Computed values

gaseous NiF(iPr-amd), name: (N,N'-diisopropylacetamidinato)fluoronickel | ωB97M-V//ωB97X-D3(BJ) (remark: not checked against measurements; a ground state's spin is unsure) | adiabatic ionization potential: 7.60 eV
antimonselite (diantimony triselenide), Pt_i defect | HSE (remark: a lower state may be missing; spin-orbit coupling matters here, and is left out; less sure for a partly filled d or f shell; this method missed its lab check) | transition level (4+/0) above Ev: 0.57 eV | transition level (4+/0) below Ec: 0.88 eV | transition level (0/2-) above Ev: 1.02 eV | transition level (0/2-) below Ec: 0.42 eV
gas-phase dissociative electron attachment e⁻ + ScH(iPr)2 → ScH(iPr) + iPr⁻ | B2GP-PLYP-D3(BJ)//ωB97X-D3(BJ) (remark: not checked against measurements) | reaction threshold energy from thermochemistry at 0 K: 3.05 eV
gaseous HfCl2(OH), name: dichloro(hydroxo)hafnium | G0W0@ωB97X-D3(BJ)//ωB97X-D3(BJ) (remark: not checked against measurements) | EB of occupied level 1 (numbered from the HOMO, degenerate levels grouped): 7.5 eV | EB of occupied level 2 (numbered from the HOMO, degenerate levels grouped): 11.9 eV | EB of occupied level 3 (numbered from the HOMO, degenerate levels grouped): 12.2 eV | EB of occupied level 4 (numbered from the HOMO, degenerate levels grouped): 12.5 eV | EB of occupied level 5 (numbered from the HOMO, degenerate levels grouped): 13.0 eV | EB of occupied level 6 (numbered from the HOMO, degenerate levels grouped): 13.4 eV
diamond cubic elemental silicon (Fd-3m), Au_Si–Si_i complex, most favourable atomic arrangement for each defect charge | HSE | change in defect formation energy at -1.5% volumetric strain under hydrostatic deformation, charge state -1, Fermi level at the VBM: 136 meV | change in defect formation energy at +1.5% volumetric strain under hydrostatic deformation, charge state -1, Fermi level at the VBM: -133 meV | ΔEf at -2% biaxial strain in the (001) plane, lowest-energy defect orientation, q = -1, EF = E_VBM: 103 meV | formation energy at -1% strain under [110] uniaxial stress relative to the unstrained crystal, charge state -1, energetically most favourable orientation, Fermi level at the valence band maximum: -64 meV
sinoite (disilicon dinitride oxide), Ni_Si defect, charge 0, spin 2, about C1 symmetry, nucleus: N with 2 Si at 1.75 to 1.76 Å and 1 Ni at 1.90 Å, 1.9 Å from the atom with the most spin | HSE | ¹⁴N principal hyperfine coupling constant (smallest in magnitude): 4.57 MHz | ¹⁴N A-tensor eigenvalue of intermediate magnitude: 9.97 MHz | ¹⁴N HFC tensor principal value of greatest magnitude: 31.0 MHz | core-polarization contribution to the ¹⁴N isotropic hyperfine coupling constant: -10.1 MHz
MgSiO3 glass, one triplet O2 molecule | transition-state theory on r2SCAN+rVV10 (remark: not checked against measurements; a learned potential made the glass; the search can miss sites where the gas takes an electron or reacts; uncertain by an order of magnitude or more; a real film may be far more permeable; in some cells a lower path may be missing, or counted from a lower form of the glass, or the gas is partly an ion, which semilocal DFT favours) | log10 of the permeation coefficient in mol/(m·s·Pa) (low-pressure limit, 25 °C, median of 5 cells): -60.7 | log10 of the permeation coefficient in mol/(m·s·Pa) (low-pressure limit, 200 °C, median of 5 cells): -44.1 | log10 of the permeation coefficient in mol/(m·s·Pa) (low-pressure limit, 400 °C, median of 5 cells): -35.5 | log10 of the permeation coefficient in mol/(m·s·Pa) (low-pressure limit, 900 °C, median of 5 cells): -26.8
m-hafnium(IV) oxide, C_O–W_Hf complex, charge -1, spin 1/2, on the O site with 4 Hf at a mean 2.20 Å, about C1 symmetry, nucleus: O with 3 Hf at 2.06 to 2.10 Å and 1 W at 2.71 Å, 2.71 Å from the atom with the most spin | DD-PBE0 on HSE06 geometries | isotropic hyperfine parameter a for ¹⁷O: -19.5 MHz | axial component of the ¹⁷O hyperfine tensor, (A∥ − A_iso)/2: -3.80 MHz | ¹⁷O quadrupole coupling constant: 1.60 MHz | local spin population from Voronoi analysis: 0.030 electrons
substrate-free ZrO2 film 12 cation layers thick, cut parallel to the (210) plane of the antipolar Pbca crystal, indices based on a 10.1 × 5.3 × 5.1 Å unit cell, bare surfaces | one-shot HSE06 on r2SCAN+rVV10 orbitals and geometries (remark: not checked against measurements; the k-mesh can miss a band edge) | electron affinity (EA) based on the bulk conduction band edge, averaged over the top and bottom surfaces: 1.44 eV
near-interface H interstitial in the o-HfO2(100)/a-SiO2 stack, site 3.5 Å deep in the orthorhombic HfO2 from interface 1, bound to 1 O (charge +1) or to 3 Hf (charge -1) | HISS (remark: one site in one model; the H stays a proton, with its electrons on the stack's own atoms; the same calculation in HSE06 missed its lab check) | U_eff (q = 0): -3.27 eV
•Si≡Si3 defect near the HfO2/Si(001) interface, 0.7 Å into the Si from interface 2, the lower (001) face of Si against HfO2, total charge 0, reaction: Si-F + H2O → Si-OH + HF | RPBE (remark: one path at one site in one model; an end point may not be fully relaxed; the path dips below its start; not checked against measurements) | relative energy of the initial configuration (zero: neutral passivated defect alone + gaseous H2O): 0.09 eV
α-cristobalite SiO2(101) surface with 4.9 single silanol groups per nm², F atom (in F4W; bonded to W; one of 2 alike) of the adsorbed product of the step O-H* + O-WF5* → (O)2WF4* + HF (earlier: WF6 binds at O-H and loses F as HF), surface concentration Γ = 0.61 nm⁻² | r2SCAN+rVV10 (remark: the product may have lower forms) | internuclear distance of the fluorine-tungsten bond: 1.86 Å | vertical distance above the highest heavy atom of the adsorbate-free surface: 2.1 Å
reactant complex of the gas-phase abstraction Rh(EtCp)(chd) + OH → Rh(cyclo[C(CH2CH2)CHCHCHCH])(chd) + H2O, doublet; chd: 1,3-cyclohexadiene | PW6B95-D3(BJ)//ωB97X-D3(BJ) (remark: not checked against measurements) | enthalpy relative to the separated reactants at 298 K: -75.6 kJ/mol
tetragonal AlN2Ti (I41/amd), Br_i migration, at the energy minimum Br displaces one N atom and sits on its lattice site | RPBE on rescaled r2SCAN geometries (remark: not checked against measurements; the small cell strains the interstitial, raising its energy; the small cell strains the saddle, raising its energy; a lower path may have been missed; by separate channels that join only at a higher energy) | migration energy Em within the (001) plane excluding ZPE: 3.66 eV | Em in the (001) plane (incl. r2SCAN ZPE): 3.66 eV
amorphous Si52N56H16 (a model of Si-rich SiN:H at 13 at.% H concentration), reaction Si-Si + NH3 → Si-NH2 + H-Si of one molecule with one Si-Si bond, lowest value found among bonds of this type | r2SCAN on r2SCAN+rVV10 geometries (remark: the same calculation in r2SCAN+rVV10 missed its lab check on reaction energies; the glass is a bond-switching model) | overall reaction energy from the free gas molecule and guest-free glass to the product (negative if downhill): -2.20 eV
gaseous P(SH)2, name: bis(sulfanyl)phosphorus | binary-encounter-Bethe (BEB) theory on G0W0 levels//ωB97X-D3(BJ) (remark: not checked against measurements) | total electron-impact ionization cross section at 8 eV: 0.0461 Å² | total electron-impact ionization cross section at 10 eV: 0.404 Å² | total electron-impact ionization cross section at 12 eV: 1.30 Å² | total electron-impact ionization cross section at 15 eV: 3.25 Å² | total electron-impact ionization cross section at 20 eV: 6.38 Å² | total electron-impact ionization cross section at 30 eV: 10.2 Å²